Calculated properties

- BaCdF2Cl2 (R-3m), on the lattice of BaHgF2Cl2: HSE06@PBE calculated energy band gap 5.17 eV